Computed values

an N vacancy with added F near the interface of Al2SiO5 on GaN(0001) (1.5 Å into the GaN from interface 1, the Ga face, (0001), of GaN against Al2SiO5) was studied in r2SCAN (remark: one site in one model; the defect moves or rebonds away from this site; includes a wider rearrangement of the stack; not checked against measurements), where its binding energy (positive if bound) relative to interstitial F 5.1 Å into the GaN (Fermi level at the VBM of GaN) equals 2.49 eV and its binding energy (positive if bound) relative to interstitial F 5.1 Å into the GaN (Fermi level at mid-gap of GaN) equals 2.49 eV.